First-principles data

otherwise H-covered Si(001)-2×1 under −3.0% in-plane strain, reaction Cl* + H* → HCl(g) (recombinative desorption) at the two atoms of one dimer (Si-Cl and Si-H), 2.22 nm² supercell; transition-state theory on ωB97M-V//r2SCAN+rVV10 (remark: r2SCAN+rVV10 missed its lab check on barriers; the products lie above the transition state; the saddle may be that of another motion); lg(k/s⁻¹) at 400 °C: -6.2; lg(k/s⁻¹) at 600 °C: -1.4; lg(k/s⁻¹) at 800 °C: 1.6; lg(k/s⁻¹) at 1000 °C: 3.7
fluorinated β-Ga2O3(010) with 11.6×10¹⁴ F/cm², ligand transfer F* + GaCl3 → Cl* + GaFCl2, which hands Cl to a top Ga atom (originally bonded to 3 F and 2 O), 1.37 nm² supercell; transition-state theory on ωB97M-V//r2SCAN+rVV10 (remark: r2SCAN+rVV10 missed its lab check on barriers; a higher saddle may lie on the way; a lower path may exist; the products lie above the transition state; the surface is metastable, as it has a lower form); log10 k (k in s⁻¹) at 150 °C, starting from the adsorbed state: 4.6; log10 k (k in s⁻¹) at 250 °C, starting from the adsorbed state: 6.2; log10 k (k in s⁻¹) at 350 °C, starting from the adsorbed state: 7.3
α-cristobalite SiO2(101) with 4.9 single silanols per nm², reaction O-Co(C5H5)* + H2O + H2O → O-Co(OH)* + CpH + H2O (co-reactant's ligand exchange; following O-H* + CoCp2 → O-Co(C5H5)* + CpH; the grafted Co is bonded to one O and one OH of the surface), 1.63 nm² cell; transition-state theory on ωB97M-V//r2SCAN+rVV10 (remark: r2SCAN+rVV10 missed its lab check on barriers; a spin crossing wasn't calculated; the products lie above the transition state; the reference surface isn't in its lowest form; the reference surface relaxed to a lower form); log10 k (s⁻¹) for barrier crossing from the adsorbed state, 100 °C: -14.7; log10 k (s⁻¹) for barrier crossing from the adsorbed state, 200 °C: -9.3; log10 k (s⁻¹) for barrier crossing from the adsorbed state, 300 °C: -5.9; log10 k (s⁻¹) for barrier crossing from the adsorbed state, 400 °C: -3.4
β-Si3N4(0001) with 6.0 surface NH2 and 6.0 surface NH species per square nanometre, reaction N-H* + N-Hf(NMe2)3* → (N)2Hf(NMe2)2* + HNMe2 (later ligand exchange; following N-H* + Hf(NMe2)4 → N-Hf(NMe2)3* + HNMe2; the grafted Hf is bonded to one NH and one NH2 of the surface), 1.50 nm² supercell; transition-state theory on ωB97M-V//r2SCAN+rVV10 (remark: r2SCAN+rVV10 missed its lab check on barriers; the products lie above the transition state); lg(k/s⁻¹) at 100 °C: 4.3; lg(k/s⁻¹) at 200 °C: 6.1; lg(k/s⁻¹) at 300 °C: 7.2; lg(k/s⁻¹) at 400 °C: 8.0
H-passivated Si(001)-2×1, except at the reaction site, with a single subsurface Sb atom just below that site, reaction Ge2H6(g) → GeH3* + GeH3* (dissociative adsorption) at the two atoms of one dimer (bare Si and bare Si), 2.36 nm² supercell; transition-state theory on r2SCAN+rVV10 (remark: this method missed its lab check on barriers); log10 k (s⁻¹) for barrier crossing from the adsorbed state, 800 °C: 10.0; log10 k (s⁻¹) for barrier crossing from the adsorbed state, 1000 °C: 10.4
Si(001)-(2×1):H surface, apart from the reacting sites, reaction SnH3* → SnH* + H2(g) (elimination from an adsorbed fragment; the group's H leaves with one of its own H atoms) at the two atoms of one dimer (Ge-SnH3 and Ge-H), 2.36 nm² supercell; transition-state theory on ωB97M-V//r2SCAN+rVV10 (remark: not checked against measurements; a higher saddle may lie on the way; the surface rearranged as it relaxed); lg(k/s⁻¹) at 400 °C: 1.6; lg(k/s⁻¹) at 600 °C: 4.2; lg(k/s⁻¹) at 800 °C: 5.8; lg(k/s⁻¹) at 1000 °C: 6.9